N out-diffusion at the stepped Rh(211) surface, nitrogen at 1.4 atoms per nm², moving from its lowest energy minimum at depths of 2.15 to 4.3 Å to its lowest at depths up to 2.15 Å
functional: r²SCAN+rVV10 on rescaled rev-vdW-DF2 geometries
remark: the same calculation in rev-vdW-DF2 missed its lab check; the slab may have a lower magnetic state
effective barrier for the overall process, ZPE not included: 1.20 eV

m-hafnia, In<sub>Hf</sub>–Al<sub>Hf</sub> pair, charge -2, atom: In with 7 O at 2.11 to 2.54 Å, part of the defect
functional: HSE06 ΔSCF on r²SCAN geometries
remark: such values missed their lab check, which had only other elements
In 3d binding energy minus that of indium substituting for hafnium in charge state -1: -0.01 eV